compound	space group	system	theory	remark	result
(100) PuOF surface	#129	9.8 Å thin film	PBEsol	doubtful	workfunction 2.42 eV
Ru3CoNi2Al6	I4/mmm	neutral Ni vacancy, 24-atom cell, from the pure elements	MACE-MPA-0 (machine-learned potential)	-	energy of formation 1.61 eV